Calculated properties

(2×1) reconstruction of clean Si(001), band of the As-H stretch of AsH2 bonded to Si (the higher in wavenumber of 2 such; one mode per cell) at the reacting site after the step AsH3(g) → AsH2* + H* (at neighbouring atoms of two dimers in one row (bare Si and bare Ge)), slab model with a cell area of 2.4 nm²; rev-vdW-DF2 (remark: the product may have lower forms); average length of the bonds undergoing the stretching vibration: 1.539 Å
SiO₂(101) (α-cristobalite, 4.9 single silanols/nm²), band of the Hf-O stretch of OH bonded to Hf (mixed with the motion of the slab's own bonds; the highest in wavenumber of 3 such; one mode per cell) at the reacting site before the step Hf-O-H* + ZrCl4 → Hf-O-ZrCl3* + HCl (earlier: HfCl4 binds at O-H and loses Cl as HCl, then H2O replaces the grafted group's Cl with OH, releasing HCl (three times)), slab model with a cell area of 1.6 nm²; r2SCAN+rVV10; average length of the bonds undergoing the stretching vibration: 1.916 Å; Cartesian force constant of the bonded pair projected onto the bond axis: 25.2 eV/Å²